compound, theory, result
bond scission of adsorbed CH3C(CH2)CH3 that gives CH3C(CH2)CH2* and H* on ruthenium (0001), RPBE//rev-vdW-DF2, activation energy from the adsorbed reactant 0.64 eV; transition-state energy relative to the gas-phase reactant 0.50 eV
the reaction MoO(C2H5)F3* → MoO(C2H4)F3* + H* on Mo(110), RPBE//rev-vdW-DF2, activation energy from the adsorbed reactant 0.80 eV